compound, case, theory, remark, result
unsupported (011) nanosheet comprising 12 cationic layers of orthorhombic Pca21-ZrO2, "c as the polar axis, 1×2 slab, 1 O²⁻ removed from the negative side and placed on the positive side in each 76 Å² cell", r2SCAN+rVV10, not checked against measurements, cation layer 7 effective coordination number (layers numbered from the +P face) 6.8; cation layer 8 effective coordination number (layers numbered from the +P face) 6.8; cation layer 9 effective coordination number (layers numbered from the +P face) 6.7; cation layer 10 effective coordination number (layers numbered from the +P face) 6.5; cation layer 11 effective coordination number (layers numbered from the +P face) 6.4; cation layer 12 effective coordination number (layers numbered from the +P face) 5.0
a free-standing (011) film of 8 cation layers cut from antipolar orthorhombic (Pbca) Hf0.5Zr0.5O2, "indexed on a 10.0 × 5.2 × 5.1 Å cell, Hf and Zr in alternate planes, bare", r2SCAN+rVV10, not checked against measurements, CN_eff (cation layer 7 from the higher-E_vac side) 6.3; CN_eff (cation layer 8 from the higher-E_vac side) 4.7
a free-standing (011) film of 10 cation layers cut from polar orthorhombic (Pca21) HfO2, "polar axis c, bare", r2SCAN+rVV10, not checked against measurements; it may have no barrier to the lower form; only metastable, cation layer 7 effective coordination number (layers numbered from the +P face) 6.4; cation layer 8 effective coordination number (layers numbered from the +P face) 6.6; cation layer 9 effective coordination number (layers numbered from the +P face) 6.3; cation layer 10 effective coordination number (layers numbered from the +P face) 5.3